DFT results

We ran r2SCAN on Mn substituting for Fe (site 1 of 2) in Sr2LaFe3O9 (P-3m1) (1 in 9) and found that its lattice parameter a is 5.445 angstrom, its unit cell dimension c is 6.662 angstrom, its average distance from the dopant site to its 6 nearest neighbors is 1.907 angstrom and its change in average atomic volume is 0.043 %.

When F substituting for O (3-fold site) in Hf3TiO8 (P-43m) (1 in 16) is calculated with WC (remark: doubtful: it includes the strain energy of another functional's geometry), the energy of substitution is 0.9 eV.

When RbAuS2 (P4/mbm) is calculated with PBEsol (remark: doubtful), the hole conductivity effective mass (directional harmonic mean) is 7.204 mₑ.

We ran SevenNet-0 (machine-learned potential) on Na-site Mg in tetragonal ordered Na0.5Li0.5BaH3 (P4/mmm, tetragonal) (1 in every 4 substituted) and found that its energy of substitution is -1.0 eV.